- Si2SeS2 (Cc, no. 9), with the lattice vectors of Ge2SeS2: revPBE0 calculated smallest direct gap 3.702 eV
- sodium tetraiodoindate (I-4, no. 82): DFT-PBEsol (remark: doubtful: it relaxed to a cell whose proportions differ from the given one's by over 8%) calculated band gap 2.66 eV